DFT results

At the RPBE on r²SCAN+rVV10 geometries level, a zero-bias junction of w-GaN(0001) with N-terminated NbN(111) on both sides (8 cation planes thick, rock-salt NbN strained to fit the film, abrupt single-domain model) (remark: not checked against measurements) shows an out-of-plane electric field in the film (negative if it opposes the polarization) of -2.0 MV/cm.
According to PBEsol on r²SCAN+rVV10 geometries, a zero-bias junction of w-Zn0.67Mg0.33O(0001) with Ti-terminated TiN(111) on both sides (8 cation planes thick, ordered alloy with zigzag chains of the rarer cation, rock-salt TiN strained to fit the film, single domain) (remark: not checked against measurements; the electrode is strained by up to 6.1%; an interface reacted; carriers spilled into the film in r2SCAN+rVV10, so barriers and fields reflect a pinned band edge, not the interface) has an out-of-plane electric field in the film (negative if it opposes the polarization) of 6.9 MV/cm.
According to r²SCAN+rVV10, a shorted capacitor of polar (Pca21) Hf0.5Zr0.5O2 (001) between N-ended WN(0001) electrodes (8 cation planes thick, ordered alloy, NiAs-type WN strained to fit the film, abrupt single-domain model, polarization counted from cubic fluorite) (remark: not checked against measurements; the electrode is strained by up to 7.2%; the relaxation didn't fully converge; an electrode reconstructed) has an out-of-plane electric field in the film (negative if it opposes the polarization) of 8.5 MV/cm.
According to TASK on r²SCAN+rVV10 geometries, a short-circuited SrRuO3/BaTiO3/SrRuO3 (001) capacitor with a tetragonal P4mm film and RuO2-terminated electrodes (17 cation planes thick, ending in BaO, cubic perovskite SrRuO3 strained to fit the film, abrupt single-domain model, with Sr in place of all the outermost cations at its top interface, polarized toward the top interface) (remark: not checked against measurements; sensitive to spin) has an out-of-plane electric field in the film (negative if it opposes the polarization) of -2.6 MV/cm.
According to RPBE on r²SCAN+rVV10 geometries, a shorted MIM capacitor with a wurtzite Al0.67Sc0.33N(0001) dielectric and Pt(111) electrodes (8 cation planes thick, ordered alloy with zigzag chains of the rarer cation, fcc Pt strained to fit the film, abrupt single-domain model, with 1/3 H added for each outermost cation at its top interface, polarized away from the top interface) (remark: not checked against measurements) has an out-of-plane electric field in the film (negative if it opposes the polarization) of 0.9 MV/cm.
According to LDA on r²SCAN+rVV10 geometries, a zero-bias junction of w-AlN(0001) with C-terminated TaC(111) on both sides (8 cation planes thick, rock-salt TaC strained to fit the film, abrupt single-domain model) (remark: not checked against measurements) has an out-of-plane electric field in the film (negative if it opposes the polarization) of 8.9 MV/cm.
According to RPBE on r²SCAN+rVV10 geometries, a polar Pca2_1 Hf0.5Zr0.5O2(001) slab between the Ti faces of two TiN(111) electrodes shorted together (8 cation planes thick, ordered alloy, rock-salt TiN strained to fit the film, abrupt single-domain model, polarization counted from cubic fluorite, with 1/6 O added for each outermost cation at its top interface, polarized toward the top interface) (remark: not checked against measurements; sensitive to spin) has an out-of-plane electric field in the film (negative if it opposes the polarization) of 0.0 MV/cm.
At the TASK on r²SCAN+rVV10 geometries level, a shorted capacitor of polar (Pca21) Hf0.5Zr0.5O2 (001) between W(001) electrodes (8 cation planes thick, ordered alloy, bcc W strained to fit the film, abrupt single-domain model, polarization counted from cubic fluorite) (remark: not checked against measurements; the electrode is strained by up to 5.2%) shows an out-of-plane electric field in the film (negative if it opposes the polarization) of 1.4 MV/cm.
According to PBEsol on r²SCAN+rVV10 geometries, a shorted capacitor of polar (Pca21) Hf0.5Zr0.5O2 (111) between Si-ended CoSi2(111) electrodes (6 cation planes thick, ordered alloy, fluorite-type CoSi2 strained to fit the film, abrupt single-domain model, polarization counted from cubic fluorite) (remark: not checked against measurements) has an out-of-plane electric field in the film (negative if it opposes the polarization) of 0.2 MV/cm.
According to PBEsol on r²SCAN+rVV10 geometries, a metal-ferroelectric-metal stack of (001)-oriented P4mm BaTiO3 and Ag(001) electrodes at zero bias (16 cation planes thick, ending in TiO2 below and BaO above, fcc Ag strained to fit the film, abrupt single-domain model, polarized toward the top interface) (remark: not checked against measurements; carriers spilled into the film in r2SCAN+rVV10, so barriers and fields reflect a pinned band edge, not the interface) has an out-of-plane electric field in the film (negative if it opposes the polarization) of 0.0 MV/cm.
According to PBEsol on r²SCAN+rVV10 geometries, a zero-bias junction of w-Al0.75Sc0.25N(0001) with N-terminated ZrN(111) on both sides (8 cation planes thick, ordered alloy with zigzag chains of the rarer cation, rock-salt ZrN strained to fit the film, single domain) (remark: not checked against measurements; an electrode reconstructed; an interface reacted) has an out-of-plane electric field in the film (negative if it opposes the polarization) of -2.8 MV/cm.
At the r²SCAN+rVV10 level, a shorted capacitor of wurtzite Al0.67Sc0.33N (0001) between Al(111) electrodes (16 cation planes thick, ordered alloy with zigzag chains of the rarer cation, fcc Al strained to fit the film, abrupt single-domain model) (remark: not checked against measurements; an electrode reconstructed) shows an out-of-plane electric field in the film (negative if it opposes the polarization) of 0.6 MV/cm.
According to r²SCAN+rVV10, a short-circuited SrRuO3/PbTiO3/SrRuO3 (001) capacitor with a tetragonal P4mm film and SrO-terminated electrodes (25 cation planes thick, ending in TiO2, cubic perovskite SrRuO3 strained to fit the film, abrupt single-domain model) (remark: not checked against measurements; sensitive to spin; carriers spilled into the film in r2SCAN+rVV10, so barriers and fields reflect a pinned band edge, not the interface) has an out-of-plane electric field in the film (negative if it opposes the polarization) of -4.2 MV/cm.
According to LDA on r²SCAN+rVV10 geometries, a shorted FeCAP made of (111)-oriented Pca21 Hf0.5Zr0.5O2 and Ru(0001) electrodes (6 cation planes thick, ordered alloy, hcp Ru strained to fit the film, abrupt single-domain model, polarization counted from cubic fluorite, with 1/2 O added and 1/2 H added for each outermost cation at its top interface, polarized away from the top interface) (remark: not checked against measurements) has an out-of-plane electric field in the film (negative if it opposes the polarization) of -1.4 MV/cm.
According to r²SCAN+rVV10, a metal-ferroelectric-metal stack of (001)-oriented P4mm KNbO3 and Pd(001) electrodes at zero bias (16 cation planes thick, ending in NbO2 below and KO above, fcc Pd strained to fit the film, abrupt single-domain model, polarized toward the top interface) (remark: not checked against measurements; carriers spilled into the film in r2SCAN+rVV10, so barriers and fields reflect a pinned band edge, not the interface) has an out-of-plane electric field in the film (negative if it opposes the polarization) of 1.7 MV/cm.
At the PBEsol on r²SCAN+rVV10 geometries level, a tetragonal P4mm BaTiO3(001) slab between two Ni-terminated NiAl(001) contacts held at the same potential (17 cation planes thick, ending in BaO, CsCl-type NiAl strained to fit the film, abrupt single-domain model) (remark: not checked against measurements) shows an out-of-plane electric field in the film (negative if it opposes the polarization) of -0.6 MV/cm.